Simulation summary

| Crystal | Symmetry | Case | Method | Remark | Result | measured |
|---|---|---|---|---|---|---|
| InSb3Se2Te4 | Pm | sheet, 2 layers | r2SCAN+D4 | doubtful: the gap is so narrow that the bands may be crossed or inverted | theoretical band gap 0.13 eV | - |
| Bi$_{3}$SbTe$_{6}$ | Cm, No. 8 | freestanding sheet, 1 ML | PBE0@PBE | - | electron affinity 3.95 eV | - |
| RuNi3 | Pmmn | (100) surface, 4.1 Å film | PBE | - | N(E) within ~0.2 eV of E$_{F}$ 1.806 states/eV per atom | - |
| TaSe$_{2}$ | P6$_{3}$/mmc, No. 194 | freestanding sheet, 4-layer | PBE+D3(BJ) | - | energy of cleavage 0.57 J m-2 | - |
| fcc Ir | Fm-3m | (110) surface, 5.5 Å film | LDA | doubtful: it includes the strain energy of another functional's geometry | surface energy 3.50 J m-2 | - |
| BiSbSeTe2 | R3m | sheet, 2 layers | HSE06@PBE | - | theoretical band gap 0.66 eV | - |
| PdNiGe | Pmn21 | (100) surface, 7.8 Å film | r²SCAN | doubtful: it includes the strain energy of another functional's geometry | surface energy 1.34 J m-2 | - |
| ScCdInO$_{4}$ | R3m, No. 160 | (11$\bar{2}$0) surface, 8.5 Å slab | r2SCAN+D3(BJ) | - | ionisation energy 5.65 eV | - |
| CsRbPdBrCl$_{5}$ | Imm2, No. 44 | - | r²SCAN | - | nearest-neighbor distance averaged over Br atoms 2.473 Å | - |
| ordered Ga$_{0.8}$Al$_{0.2}$P$_{0.8}$As$_{0.2}$ | Imm2, No. 44 | (100) surface, 7.8 Å slab | PBE+D3(BJ) | - | electron affinity 4.22 eV | - |
| YCu$_{2}$ | Imma, No. 74 | (100) surface, 4.2 Å slab | r²SCAN | - | surface energy 1.52 J m-2 | - |
| SnSb | Pmna | (100) surface, 12.0 Å film | PBE | doubtful | N(E) within ~0.2 eV of E$_{F}$ 0.428 states/eV per atom | - |
| BiSbTe$_{3}$ | P2/m, No. 10 | freestanding sheet, 1 ML | LDA | doubtful: differences from other cells or methods may come from unequal k-meshes, smearings or other settings | energy of cleavage 0.38 J m-2 | - |
| Ga2PAs | P3m1 | (11-20) surface, 7.8 Å film | LDA+SOC | - | ionisation energy 5.49 eV | - |
| monoclinic HfO$_{2}$ | - | (010) surface, 7.7 Å slab | LDA | - | electron affinity 2.06 eV | HfO2 (phase not stated): electron affinity = 2.7 eV |
| pyrochlore Y$_{2}$Ge$_{2}$O$_{7}$ | - | - | r²SCAN | - | theoretical largest eigenvalue gap in the neighborhood of the Fermi level 3.678 eV; theoretical energy gap between occupied and unoccupied states 3.678 eV | - |
| ordered Hf$_{0.25}$Zr$_{0.75}$N | Pm$\bar{3}$m, No. 221 | - | PBE | - | N(E) within ~0.4 eV of E$_{F}$ 0.335 states/eV per atom; E$_{mix}$ (ref. HfN and ZrN, both Fm$\bar{3}$m) 0.955 meV per atom; modulus of rigidity (Hill average) 150.8 GPa; Young's modulus (Voigt–Reuss–Hill average) 378.1 GPa; Poisson's ratio (Hill) 0.253; longitudinal acoustic velocity (polycrystalline average) 7.213 km/s | - |
| B2 LaMg | Pm$\bar{3}$m, No. 221 | - | PW91 | - | N(E) within ~0.4 eV of E$_{F}$ 1.054 states/eV per atom | - |
| SnO$_{2}$ | - | (010)-cut slab, thickness ≈ 12 Å, S substituted for the outermost O | LAK | - | electron affinity 5.64 eV | - |
| wurtzite CuCl | P6$_{3}$mc, No. 186 | (11$\bar{2}$0) surface, 5.6 Å slab | PBEsol | - | theoretical band gap 2.09 eV | bulk CuCl (F-43m): band gap = 3.5 eV (direct) |
| GeGaSbTe$_{4}$ | - | Ge-site Al in a sheet, 1-in-4 replacement | PBEsol | - | a-axis lattice constant 4.095 Å; height difference Δz between the highest and lowest atoms 10.52 Å; ⟨d$_{NN}$⟩ (dopant site, 3-fold coordination) 2.722 Å; relative variation of the area per atom 0.308 % | - |
| SnGeS4 | I41/a | Al substituting for Ge, 1 in 10 | MACE-MPA-0+D3(BJ) (machine-learned potential) | - | ΔE$_{sub}$ -1.39 eV | - |
| diamond-cubic Ge | Fd-3m | neutral Ge interstitial, 32-atom cell | PBEsol | - | largest displacement magnitude among host-lattice atoms 0.150 Å | - |
| hexagonal close-packed Al | - | neutral H in an interstitial position, supercell size: 48 atoms, reference: pure elements | PBEsol | - | formation energy E$_{f}$ 0.57 eV | - |
| α-cristobalite SiO2 | P41212 | (001) surface, 7.0 Å film | rev-vdW-DF2 | - | electron affinity 4.35 eV | SiO2 (amorphous): electron affinity = 0.9 eV (298 K) |
| LaSiGeTaO$_{8}$ | I$\bar{4}$m2, No. 119 | (100) surface, 3.5 Å slab | PBEsol | - | ionisation energy 6.75 eV | - |
| Zr$_{3}$GeO$_{8}$ | I$\bar{4}$2m, No. 121 | - | PBEsol | doubtful: it includes the strain energy of another functional's geometry | heat of formation -3.09 eV per atom | - |
| ordered Si$_{0.125}$Ge$_{0.875}$ | P$\bar{4}$3m, No. 215 | - | MACE-MPA-0 (machine-learned potential) | - | transverse acoustic velocity v$_{T}$ in polycrystalline form 2.981 km/s; Debye temperature (elastic) 347.3 K | - |
| K$_{3}$Cl$_{2}$Br | P$\bar{6}$m2, No. 187 | neutral K vacancy (next to 3 Br and 3 Cl), 24-atom simulation cell | PBE+D3(BJ) | - | theoretical largest eigenvalue gap in the neighborhood of the Fermi level 4.805 eV; theoretical energy gap between occupied and unoccupied states 0.000 eV | - |
| CdZrS3 | R-3c | - | PBEsol | - | theoretical density 4.534 g/cm^3; a-axis lattice constant 6.619 Å; lattice parameter c 17.37 Å; mean interatomic distance between cadmium and its 3 nearest neighbouring atoms 2.476 Å | - |
| RuIr2NiAl4 | R-3m | - | PET-OMat-S (machine-learned potential) | - | modulus of rigidity (Hill average) 87.48 GPa; Young's modulus (Voigt–Reuss–Hill average) 229.2 GPa; stiffness matrix element C11 341.3 GPa; stiffness matrix element C12 141.0 GPa; stiffness matrix element C13 120.6 GPa; stiffness matrix element C33 363.7 GPa | - |
| CdHgSe2 | P3m1 | neutral Hg vacancy, 36-atom cell | PBEsol | - | total spin magnetic moment of the cell 0.038 Bohr magnetons; largest on-site spin moment 0.002 Bohr magnetons | - |